Computed values

crystal & symmetry & system & functional & result \\
\hline
BaNiSn2 & R-3m & in the unit cell of BaPdSn2 & DFT (r2SCAN) & mean distance to the nearest neighbour 2.958 Å; mean distance from the Ni site to its 6 nearest neighbours 2.761 Å \\
In2Ga4AsP3Sb2 & C2 & in the unit cell of In2Al4AsP3Sb2 & DFT (r2SCAN) & mean distance to the nearest neighbour 2.481 Å; mean distance from the Ga site to its 4 nearest neighbours 2.483 Å \\